Calculated properties

Within RPBE-D3//r2SCAN+rVV10, tris(N,N'-diisopropylformamidinato)yttrium adsorbed on α-cristobalite SiO2(101) with 4.9 single silanols per nm² (adsorbed as the whole molecule, 0.61 per square nanometre) (remark: the same calculation in r2SCAN+rVV10 missed its lab check) is found to have an adsorption energy E_ads (negative = exothermic) of -1.09 eV. Within rev-vdW-DF2, Mo(CO)₆* on NH-precovered Mo(110), 9.1 NH nm⁻² (cell cross-section 1.75 nm^2) (remark: this method missed its lab check on clean surfaces) is found to have an E_ads (negative if bound) of -3.93 eV and a change in adsorption energy relative to the clean surface (positive = weaker binding) of 0.76 eV. EtSH adsorbed on hydroxylated monoclinic HfO2(-111), with 2.3 terminal OH, 2.3 bridging OH and 2.3 H2O per nm² (coverage 0.76 per nm², intact) was studied in rev-vdW-DF2//r2SCAN+rVV10 (remark: not checked against measurements), where its adsorption energy E_ads (negative = exothermic) equals -0.79 eV. Within rev-vdW-DF2//r2SCAN+rVV10, ZnEt2 adsorbed on bare GaN(10-10) (coverage 0.55 per nm², intact) (remark: not checked against measurements; at best metastable, as a reacted form is lower in r2SCAN+rVV10) is found to have an adsorption energy E_ads (negative = exothermic) of -1.23 eV. Within r2SCAN+rVV10, Ti(OMe)4 adsorbed on Si0.5Ge0.5(100)-(2×1), with one H on each dimer atom (coverage 0.82 per nm², intact) (remark: not checked against measurements; one random arrangement of the alloy; counts from the monomer, though the vapour can be largely dimers) is found to have an adsorption energy E_ads (negative = exothermic) of -0.58 eV. Within RPBE//rev-vdW-DF2, Si₂H₆/Ru(0001) with 1.9 acac nm⁻² preadsorbed (1.59 nm² cell, acac: acetylacetonate) (remark: the same calculation in rev-vdW-DF2 missed its lab check on clean surfaces; an adsorbate has partly split; it may split as it lands) is found to have an E_ads (negative if bound) of -3.16 eV. Within r2SCAN+rVV10//rev-vdW-DF2, RhCl(CO)₂* on Rh(111) (remark: the same calculation in rev-vdW-DF2 missed its lab check; the slab's lower magnetic state isn't used) is found to have an E_ads (negative if bound) of -4.14 eV and an E_f [Rh(s)/CH₄(g)/H₂O(g)/HCl(g)/H₂(g) references] of 1.51 eV. Within RPA+rSE@PBEsol//r2SCAN+rVV10, TiCl₄ on the bare (101̄0) surface of wurtzite ZnO (adsorbed as the whole molecule, 0.75 per square nanometre) (remark: not checked against measurements; at best metastable, as a reacted form is lower in r2SCAN+rVV10) is found to have an adsorption energy E_ads (negative = exothermic) of -3.63 eV.